{"formula": "amorphous In-Ga-Zn oxide (In:Ga:Zn = 4:1:1)", "case": "Ga atom (neighbours O at 1.82 and 1.83 Å; H at 1.72 Å; nearest metal In at 3.02 Å; 1.72 Å from the defect) with the most spin in its sphere at an O vacancy holding one H (charge 0; as H on metal; the missing O was bonded to 3 In; nearest metals Ga at 2.0 Å, In at 2.3 Å, In at 2.3 Å, In at 2.6 Å and In at 3.7 Å)", "xc": "HSE06 on r²SCAN geometries", "remark": "a learned potential made the glass; the structure isn't a minimum in HSE06; it may ionize in a larger cell; this form is never the stable one in HSE06", "site-projected s spin magnetisation (PAW sphere) [electrons]": 0.108, "np↑ − np↓ within the atomic PAW sphere [electrons]": 0.113, "d spin density integrated over the atom's PAW sphere [electrons]": 0.007}
{"formula": "a-Si3N4 carrying 4.3 F and 4.3 NH per square nanometre", "case": "C atom (bonded to 3 H and Al; one of 3 alike) of intact adsorbed AlMe3, areal coverage of 0.86 per square nanometer", "xc": "r²SCAN on r²SCAN+rVV10 geometries", "remark": "one small patch, and a learned potential made the glass; the surface is metastable, as it has a lower form", "Bader charge on C in the ground state [e]": -0.59, "final-state Bader charge of C, including the core-hole charge [e]": -1.32, "gain in QTAIM electron population of the adsorbate due to the core hole (exaggerates the charge transfer)": 0.07, "range (max − min) of C 1s shifts over like atoms in the initial-state approximation [eV]": 0.41}
{"formula": "surface reaction (CH3)2NNH2* → CH3N(CH2)NH2* + H* over Rh(111) in the presence of 1.9 adsorbed acac groups per nm²", "case": "1.57 nm² cell, acac: acetylacetonate", "xc": "optB88-vdW//rev-vdW-DF2", "remark": "the same calculation in rev-vdW-DF2 missed its lab check on clean surfaces' barriers; the barrier may be too high, as the path starts above the reactants' lowest state; any barrier to entering the layer is left out", "saddle-point energy with respect to the gaseous reactant [eV]": -0.95}
{"formula": "gallium antimonide (GaSb)", "sg": "F-43m", "case": "Te_Sb substitutional defect at a 90° Shockley partial with Ga core, Burgers vector 1/6⟨112⟩, line along ⟨110⟩, glide plane (111), core structure: glide set, with the double-period reconstruction, one defect per 17.3 Å of line", "xc": "r²SCAN", "Te nearest-neighbour distance at the dislocation core (q = +1) [Å]": 2.73, "Löwdin charge on Te at the dislocation core in charge state +1 [e]": 0.22, "distance r from the core center, most stable site, charge state +1 [Å]": 1.1, "Voronoi excess volume, before segregation, of its most favourable core site at charge +1 [%]": 2.7}
{"formula": "hydroxylated anatase TiO2(001) at a terminal OH coverage of 4.7 nm⁻²", "case": "Cl atom (bonded to Mo; accepting an H bond from O; one of 4 alike) of intact adsorbed MoOCl4, areal coverage of 0.78 per square nanometer", "xc": "HSE06 ΔSCF on r²SCAN+rVV10 geometries", "remark": "its lab check passed, but had no case like this; the real surface's full reconstruction is left out", "BE(Cl 2p3/2) relative to E_vac of the surface prior to adsorption (single-line experimental calibration) [eV]": 204.46}
{"formula": "In-Ga-Zn oxide (amorphous, 1:2:1 metal atomic ratio)", "case": "Zn atom (bonded to 4 O; 2.33 Å from the defect) at interstitial H (charge -1; as a hydroxyl; nearest metals Zn at 2.3 Å, Zn at 2.4 Å, Ga at 2.6 Å, Zn at 2.8 Å and Ga at 3.1 Å)", "xc": "LAK on r²SCAN geometries", "remark": "such values missed their lab check; a learned potential made the glass; metals trap two of the electrons, and in HSE06 such forms are almost never as stable as charge +1", "QCC C_Q for Zn-67 [MHz]": 27.7}
{"formula": "decomposition of adsorbed HCOOH to adsorbed HCO and adsorbed OH on Mo(321) with 7.2 preadsorbed Cl atoms per nm²", "case": "slab area 1.11 × 10⁻¹⁴ cm² per cell", "xc": "harmonic transition-state theory on r²SCAN+rVV10//rev-vdW-DF2", "remark": "the same calculation in rev-vdW-DF2 missed its lab check on clean surfaces' barriers; the layer rearranges into a higher form than its reference, and a lower one may exist", "lg(k_fwd/s⁻¹) at 200 °C": 7.8, "lg(k_fwd/s⁻¹) at 300 °C": 8.7, "lg(k_fwd/s⁻¹) at 400 °C": 9.4}
{"formula": "HCOO on Ir(100)", "case": "slab area 1.19 × 10⁻¹⁴ cm² per cell", "xc": "optB88-vdW//rev-vdW-DF2", "remark": "a forced packing, past saturation", "E_f/adsorbate (mean) at 10.9 per nm², gas references H2O, CH4 and H2 [eV]": 1.99}
{"formula": "a Si vacancy near the interface of SiO2 on the polar faces of 4H-SiC (model 3)", "case": "5.8 Å into the 4H-SiC from interface 1, the Si face, (0001), of 4H-SiC against SiO2, at a site bonded to 4 C", "xc": "TASK", "remark": "one site in one model; the same calculation in HSE06 missed its lab check", "effective Hubbard correlation energy U of the defect at charge -2 [eV]": 0.48, "effective Hubbard correlation energy U of the defect at charge -3 [eV]": 0.50}
{"formula": "rutile GeO2", "case": "Ag replacing Ge, charge 0, spin 1/2, about D2h symmetry, nucleus: Ge with 6 O at 1.86 to 1.92 Å, 2.92 Å from the atom with the most spin, mean of 2 alike", "xc": "HSE", "nuclear quadrupole coupling constant CQ of ⁷³Ge [MHz]": -21.9, "asymmetry parameter of the electric-field-gradient (EFG) tensor": 0.80, "atomic spin population (Voronoi partitioning) [electrons]": 0.000, "l = 0 projected spin population in the atom's PAW sphere [electrons]": -0.001, "Np↑ − Np↓ in the atom's PAW sphere [electrons]": -0.001, "d-projected spin magnetization within the atom's PAW sphere [electrons]": 0.001}
{"formula": "Si", "case": "substitutional Au impurity adjacent to a substitutional Sb impurity, ground-state structure at each charge state q", "xc": "DD-r²SCAN", "remark": "the spin is unsure", "minimum principal component of the elastic dipole tensor for q = 0 (positive = expansive) [eV]": -1.0, "P2 (q = 0), elastic dipole tensor eigenvalue with P1 ≤ P2 ≤ P3 (positive for expansion) [eV]": 13.2, "P1 in the 0 charge state (elastic dipole principal values ordered P1 ≥ P2 ≥ P3, positive for dilatation of the crystal) [eV]": 14.1}
{"formula": "the aqueous oxidation of the Si-Ge bond of SiH(GeH3)(OH)-GeH3 (a cluster model of SiGe) by H2O2 with HF", "case": "3 further explicit waters, etchant at 1 mol/L, its parts already together, multistep oxidation", "xc": "ωB97M-V/SMD//B3LYP-D4", "remark": "this method missed its lab check", "ΔGRC relative to isolated reactants (T = 25 °C) [kJ mol⁻¹]": 20.3, "relative Gibbs free energy of TS1 (Si-O bond forming and 5 H transfers, 25 °C, separated reactants set to zero) [kJ mol⁻¹]": 67.4, "Gibbs free energy of the intermediate (adduct) relative to the separated reactants at 25 °C [kJ mol⁻¹]": 42.1, "relative free energy of TS2 with respect to the isolated reactants (Ge-O formation, Si-Ge and O-O bond cleavage, transfer of 3 H, at 25 °C) [kJ mol⁻¹]": 86.3, "relative Gibbs energy of the post-reaction complex (25 °C, separated reactants as zero) [kJ mol⁻¹]": -448.1}